First-principles data

Calculations on the Si primary knock-on atom (PKA) in SiGe in No. 216 (bonded to 4 Ge, 144-atom cell at 0 K, kicked along [-1 0.15 0.55], 46° from pointing at a bonded neighbour, on a line that passes 1.1 Å from the Ge atom 4.5 Å ahead, one trajectory after a recoil of 29.7 eV) with r2SCAN molecular dynamics yield a number of surviving Ge vacancies of 0.00, a number of surviving Si vacancies of 0.00, a final count of defect atoms (interstitials + shifted atoms + antisites) of 4, a N_repl (same-species replacements) of 1 and a final PKA displacement of 1.3 Å.